Simulation summary

Crystal & Space group & Case & experiment & Theory & Remark & Result \\
\hline
CoAg & Cmmm & - & - & DFT (LDA) & doubtful: it includes the strain energy of another functional's geometry & formation enthalpy 0.53 eV/atom \\
ordered Si0.5Ge0.5O2 & Cmmm, No. 65 & -0.75% isotropic strain within the (001) plane & - & DFT-PBEsol & - & lowest q = 0 optical phonon frequency ν_opt (minus sign if imaginary) 179.3 cm^-1; average electronic part of the relative permittivity 3.868; polarization-averaged long-wavelength refractive index 1.967 \\
RuNiGeSi & Pm, No. 6 & -1% isotropic strain within the (001) plane & - & DFT-PBE & - & atomic volume 13.5 A^3/atom \\
CsTaS3 & P6_3mc, No. 186 & - & - & DFT-r2SCAN & - & lattice parameter along the a axis 7.416 angstrom; c lattice constant 6.040 angstrom; D_calc 4.734 g/cc; nearest-neighbor distance averaged over all atoms 2.593 angstrom; smallest first-neighbour distance of cesium 3.712 angstrom; distance from Cs to its farthest first-shell neighbor 3.806 angstrom \\
Sn2GeSiO8 & C2/m, No. 12 & - & - & HSE06@PBE & - & calculated smallest direct gap 3.583 eV \\
NiFe & Pm-3m, No. 221 & - & Fe0.5Ni0.5 (alloy, Fm-3m): saturation moment per atom = 1.56 μB (single crystal, 300 K, disordered, volume magnetization) & PW91 & - & magnetic moment 1.72 Bohr magnetons per atom \\
CoNiSn2 & P4/mmm, No. 123 & - & - & DFT (LDA) & - & atomic volume 14.8 A^3/atom \\
Al5BN3Sb3 & Cm, No. 8 & external pressure of 3 GPa & - & PET-OMAD-S (machine-learned potential) & - & atomic volume 15.8 A^3/atom \\
NiCuAl2 & Cmmm, No. 65 & - & - & DFT (LDA) & - & lowest q = 0 optical phonon frequency ν_opt (minus sign if imaginary) 73.53 cm^-1 \\
GaAlN2O8 & C2, No. 5 & +1.6% isotropic strain within the (001) plane & - & HSE06@PBE & - & calculated bandgap 6.19 eV \\
palladium monosilicide & P2_13, No. 198 & in the unit cell of NiSi & - & DFT (LDA) & - & N(E) within ~0.2 eV of EF 0.309 states/eV per atom \\
Sb2Se3 & - & sheet & - & DFT-PBE & - & formation enthalpy -0.25 eV/atom \\
BaCaSn2O6 & P4/mmm & - & - & HSE03 & - & calculated smallest direct gap 3.563 eV \\
LiPS2 & P-3m1, No. 164 & - & - & MACE-MPA-0 (machine-learned potential) & - & formation enthalpy -0.38 eV/atom \\
ordered Ta0.6Nb0.4C & C2/m, No. 12 & - & - & rev-vdW-DF2 & - & calculated bandgap 0.00 eV \\
ordered AlP0.5As0.5 & R3m, No. 160 & +1.2% isotropic strain within the (0001) plane & - & GFN1-xTB (tight binding) & - & E(ε) − E(0) 2.722 meV atom⁻¹; mean in-plane stress σ∥ (positive = tensile) 1.654 GPa \\